Calculated properties

DFT-PBE predicts that cubic ReO3 has a lowest optical phonon at the zone centre (negative if imaginary) of 348.8 cm⁻¹.
DFT-PBEsol predicts that NbRuO4 [Cmmm, orthorhombic] (+2.4% [010] uniaxial strain, lateral dimensions fixed) has a density of states within about 0.2 eV of the Fermi level of 0.709 states/eV per atom, an energy relative to the unstrained cell of 8.475 meV/atom and a uniaxial stress, positive in tension of 10.14 GPa.
DFT-r2SCAN predicts that LaCa2CP [P4mm, tetragonal] (biaxially strained by -1.5% in the (001) plane) has a lattice constant a of 4.546 Å, a lattice constant c of 6.111 Å, a density of 3.446 g/cm³, a mean distance to the nearest neighbour of 2.477 Å, a shortest distance from La to its first shell of neighbours of 2.246 Å and a longest distance from La to its first shell of neighbours of 2.246 Å.
rVV10 gives Cu3PS4 [Pm, monoclinic] (biaxially strained by +1.6% in the (001) plane) a density of states within about 0.2 eV of the Fermi level of 0.426 states/eV per atom.